First-principles data

We ran PBE on the hexagonal antiperovskite Ba3NSb(11-20) surface (t_film = 15.2 Å) (remark: doubtful) and found that its calculated smallest direct gap is 0.333 eV.
We ran PBE on a nitrogen-for-oxygen substitution in CuO (copper oxide) in P4_2/mmc, No. 131 (doped with 12.5% nitrogen) and found that its lattice constant a is 2.940 Å, its lattice constant c is 5.139 Å, its mean distance from the doped site to its 4 nearest neighbours is 1.923 Å and its change in volume per atom is -0.968 %.
When a copper-for-zinc substitution (site 2 of 2) in ordered Mg0.5Zn0.5O in P3m1, No. 156 (1/8 substitution) is calculated with PBEsol, the lattice constant a is 3.259 Å, the lattice constant c is 10.27 Å, the mean distance from the doped site to its 4 nearest neighbours is 1.981 Å and the change in volume per atom is -0.179 %.
We ran PBE on the (11-20) facet of Co-Fe compound CoFe in P-6m2, No. 187 (t_film = 5.0 Å) and found that its net moment is 2.27 μB/atom.
We ran r2SCAN on a neutral S vacancy in CoNi2S4 in I41/amd (28-atom cell) (remark: doubtful: the average over energy may be far from the value at the Fermi level itself, and can even change the other way) and found that its density of states within about 0.4 eV of the Fermi level is 0.501 states/eV per atom.
When TaPtSi2 (tantalum platinum silicide) in Pmn2_1, No. 31 is calculated with PBEsol, the energy of formation is -0.46 eV/atom.
When the ordered Mg0.5Cd0.5S(11-20) surface in P3m1, No. 156 (t_film = 10.2 Å) is calculated with PBEsol, the calculated smallest direct gap is 2.355 eV.
We ran LDA on a mercury-for-indium substitution in In2S3 (indium sulfide) in R-3c, No. 167 (1/12 substitution) and found that its lattice constant a is 6.525 Å, its lattice constant c is 17.52 Å, its mean distance from the doped site to its 6 nearest neighbours is 2.663 Å and its change in volume per atom is 0.276 %.
We ran PET-OMat-S+D3(BJ) (machine-learned potential) on BiSbSeTe2 in R3m, No. 160 and found that its shear modulus (Hill average) is 22.07 GPa, its Young's modulus (Hill average) is 56.69 GPa, its elastic constant C11 is 82.06 GPa, its elastic constant C12 is 25.86 GPa, its elastic constant C13 is 33.04 GPa and its elastic constant C33 is 52.58 GPa.
We ran r2SCAN on ScAlO3 (scandium aluminum oxide) in R3c, No. 161 (remark: doubtful: it includes the strain energy of another functional's geometry) and found that its energy of formation is -3.57 eV/atom.
When the neutral aluminum vacancy (4-fold site) in Pt-Cu-Al compound PtCuAl4 in R-3m, No. 166 (relative to the pure elements, supercell of 24 atoms) is calculated with optB88-vdW (remark: doubtful: it includes the strain energy of another functional's geometry), the defect formation energy is 1.83 eV.
We ran SevenNet-l3i5 (machine-learned potential) on the (100) facet of MoP2 (molybdenum phosphide) in C2/m, No. 12 (t_film = 7.4 Å) and found that its surface energy is 1.32 J/m2.
When the (001) facet of InI (indium iodide) in Cmcm, No. 63 (t_film = 11.7 Å) is calculated with PBE, the electron affinity is 3.44 eV.
When the (11-20) facet of Pb2SnSe3 (lead tin selenide) in P-3m1, No. 164 (t_film = 4.3 Å) is calculated with HSE06, the electron affinity is 3.15 eV.
When Si substituting for B in BTaO4 in I41/amd (1 in 6) is calculated with PBEsol, the largest spin moment on one atom is 0.180 μB.
When the Mg-Y compound MgY2 in R32, No. 155 is calculated with PBE, the volume is 29.9 Å³/atom.
We ran PET-OMAD-S (machine-learned potential) on ordered SbSn0.75Ge1.25 in P2, No. 3 and found that its volume is 23.7 Å³/atom.
We ran PBE on Pt2GaSb (platinum gallium antimonide) in Pmn2_1, No. 31 and found that its density of states within about 0.2 eV of the Fermi level is 0.257 states/eV per atom.
When a (101) slab of TiSb2 (titanium antimonide) (≈11 Å thick, Sb → Sn substitution at the outermost Sb sites) is calculated with PBEsol, the mean distance to the nearest neighbour is 2.780 Å, the height between the outermost atoms is 9.194 Å and the distance from a replaced site to the nearest atom of the rest of the film is 2.819 Å.
When a magnesium-for-aluminum substitution (next to 3 As and 1 P) in ordered AlP0.5As0.5 in R3m, No. 160 (+0.5% equibiaxial strain in (0001) ∥ cubic {111}, replacing 1 in every 14) is calculated with LDA (remark: doubtful: it includes the strain energy of another functional's geometry), the substitution energy is 1.19 eV.
When the Al4GeO8(001) surface in C2/m, No. 12 (t_film = 7.6 Å) is calculated with r2SCAN, the surface energy is 1.58 J/m2.
When the 4H-SiC(10-10) surface (slab thickness 8.0 Å, H-passivated) is calculated with LDA (remark: doubtful: it includes the strain energy of another functional's geometry), the surface energy relative to the bulk and H2 molecules is -0.149 J/m².
When a sheet of Sn3GeS4Se4 in P3m1 (2 layers) is calculated with HSE06@PBE (remark: doubtful), the ionization energy is 6.71 eV.
When the (110) facet of MnPtSb (manganese platinum antimonide) in F-43m, No. 216 (t_film = 6.6 Å) is calculated with BLYP, the net moment is 1.34 μB/atom.
We ran r²SCAN+rVV10 on a nanosheet of ordered WS1.5Te0.5 in Pmc2_1, No. 26 (number of layers: 2) and found that its hole mass (harmonic mean over directions) is 1.807 m_e.
When an indium-for-iridium substitution in RuIrSi2 (ruthenium iridium silicide) in P4/mmm, No. 123 (1/8 substitution) is calculated with r2SCAN (remark: doubtful: the cell's symmetry or starting geometry may have kept it from a lower structure), the density of states within about 0.4 eV of the Fermi level is 0.622 states/eV per atom.
We ran PBEsol on the neutral titanium vacancy in δ-TiN (calculated in a cell of 32 atoms) and found that its mean outward shift of the defect site's first shell of neighbours is 0.035 Å and its largest shift of a host atom is 0.060 Å.
We ran PET-OMat-S (machine-learned potential) on the ordered Zr0.5Ti0.5Si(100) surface in Pmn2_1, No. 31 (t_film = 5.6 Å) and found that its surface energy is 1.79 J/m2.
We ran LDA on a sheet of SnBiSbS4 in R3m (1 layer) (remark: doubtful) and found that its electron affinity is 5.48 eV.
We ran LDA on the (11-20) surface of AlB3P2As2 in R3m (6.8 Å film) and found that its electron affinity is 4.92 eV.
We ran PBEsol on a silicon-for-gallium substitution (site 2 of 2) in ordered Ga0.5Al0.5As in P1, No. 1 (1/8 substitution) and found that its calculated widest gap near the Fermi level is 0.984 eV and its calculated gap between filled and empty levels is 0.000 eV.
We ran LDA on ordered Ta0.5Nb0.5 in Pm-3m, No. 221 (remark: doubtful: it includes the strain energy of another functional's geometry) and found that its energy of formation is 0.01 eV/atom.